{"compound": "monoclinic intermetallic Mg₆PdZn₅", "space_group": "P2/m", "method": "r²SCAN", "elastic constant (C44) [GPa]": 59.6, "elastic constant (C55) [GPa]": 11.6, "elastic constant (C66) [GPa]": 57.4, "elastic constant (C15) [GPa]": 5.5, "elastic constant (C25) [GPa]": -3.6, "elastic constant (C35) [GPa]": -4.6}